Simulation summary

r²SCAN gives NaSbO2 (C2/c) a V/N of 15.3 Å^3/atom.
DD-PBE0 predicts that Ca2SSe (R-3m) (-1.5% uniaxial strain along [0001]) has a calculated band-gap energy of 3.37 eV.
SOGGA predicts that KTlPb2Br6 (R3) has a min. optical phonon freq. at Γ (imag. as negative) of 31.21 cm^-1.
HSE12 gives Ti2Sn (P6_3/mmc) ((0001) plane strained biaxially by +3%, remaining dimensions unchanged) an energy difference ΔE with respect to the unstrained lattice of 32.74 meV per atom and an average of the two in-plane principal stresses (tension taken as positive) of 9.132 GPa.
r2SCAN+SOC gives NbCr2C2 (R-3m) a near-Fermi-level density of states (DOS, window half-width ≈ 0.2 eV) of 0.901 states/eV per atom.
PET-OMAD-S (machine-learned potential) gives Sn2Ge3C (Cm) a V/N of 21.8 Å^3/atom.
r²SCAN gives In2GeO (R-3m) a min. optical phonon freq. at Γ (imag. as negative) of -25.78 cm^-1.
r²SCAN predicts that TiNbAlC (P-3m1) has a unit-cell parameter a of 3.078 Å, a c-axis lattice parameter of 13.87 Å, a theoretical density of 5.247 g/cm3 and an avg. NN distance rNN of 2.329 Å.
PBEsol gives Sc3InN4 (P4/mmm) (+1% uniaxial strain along [001]) an energy difference ΔE with respect to the unstrained lattice of 1.002 meV per atom and a uniaxial normal stress (compression negative) of 2.797 GPa.
PBEsol+D3(BJ) gives ordered Mg0.5Cd0.5O (R3m) a CBM effective mass of 0.19 m_e.
r²SCAN gives Ti3Se (Cmcm) an E_form of -0.71 eV per atom.
HSE06 predicts that Sn3NO4F3 (R3) (at 2.5 gigapascals) has a theoretical density of 4.569 g/cm3, an avg. NN distance rNN of 1.764 Å, a minimum distance from O to its nearest neighbors of 1.241 Å and a largest O–ligand distance in the first coordination shell of 2.106 Å.
HSE06 predicts that TiRh2 (Cmmm) ((001) biaxial strain, ε = +1%) has a calculated band-gap energy of 0.00 eV.
r2SCAN+D4 gives zinc-blende BeS a static dielectric constant κ of 7.0.
PET-OMat-S (machine-learned potential) gives B4PAsSb2 (Pmm2) an arithmetic mean of the Voigt and Reuss shear moduli of 95.67 GPa, a Young's modulus (Voigt–Reuss–Hill average) of 225.0 GPa, a ν_VRH of 0.176, a calculated Vickers hardness (empirical relation) of 14.45 GPa, a polycrystalline longitudinal sound velocity of 6.800 km/s and a shear sound speed (polycrystalline) of 4.264 km/s.
r²SCAN predicts that Ge6SiC (P3m1) (-0.75% biaxial strain in the (0001) plane) has an εzz (z normal to the (0001) plane) of 0.241 %.
PET-OMat-S (machine-learned potential) gives ordered Ge0.1Sn0.9 (R3m) a min. optical phonon freq. at Γ (imag. as negative) of 24.33 cm^-1.
rVV10 predicts that InSnS3 (P-31m) has a V/N of 25.4 Å^3/atom.
HSE12 gives K2AlH5 (P4/mmm) (remark: without LO-TO splitting) a highest-frequency Γ mode without LO–TO splitting of 1530 cm^-1.
PBEsol on HSE06 bands+SOC predicts that ordered GaP0.5As0.5 (P3m1) has a one-third of the trace of the electron mobility tensor at 300 K of 1207 cm² V⁻¹ s⁻¹, an in-plane (basal) electron mobility at 300 K of 1630 cm² V⁻¹ s⁻¹, a c-axis electron mobility at 300 K of 361.1 cm² V⁻¹ s⁻¹, a 300 K electron mobility averaged within the strain plane of 1630 cm² V⁻¹ s⁻¹, a mobility of electrons along the normal to the strained plane at T = 300 K of 361.1 cm² V⁻¹ s⁻¹ and a Tr(μh)/3 at T = 300 K of 541.0 cm² V⁻¹ s⁻¹. In the lab, GaP0.5As0.5 (alloy, F-43m) shows an electron mobility of 250 cm²/(V s) (single crystal, film, 1.5e+17 carriers per cm³, 300 K, epitaxial, n-type, Se, Te or Sn doped).
HSE06 gives Pb2Zn3Se3Te2 (R3m) (same cell size and shape as Cd2Zn3Se3Te2) (remark: without LO-TO splitting) a highest-frequency Γ mode without LO–TO splitting of 248 cm^-1.
MACE-MPA-0 (machine-learned potential) gives Ag2SnCdCl6 (R3) an arithmetic mean of the Voigt and Reuss shear moduli of 5.73 GPa, a Young's modulus (Voigt–Reuss–Hill average) of 16.34 GPa, a C11 of 50.59 GPa, a C12 of 34.17 GPa, a C13 of 31.22 GPa and a C33 of 44.67 GPa.
PBEsol predicts that Co3Ag2Sn (C2/m) has an E_form of 0.26 eV per atom.
r2SCAN+D3(BJ) predicts that TiS2 (R-3m) has a theoretical density of 3.147 g/cm3, an avg. NN distance rNN of 2.416 Å, a unit-cell parameter a of 3.404 Å, a c-axis lattice parameter of 17.67 Å and a mean distance between the titanium site and the 6 closest atoms of 2.416 Å. In the lab, TiS2 (C6, P-3m1) shows a density of 3.27 g/cm³.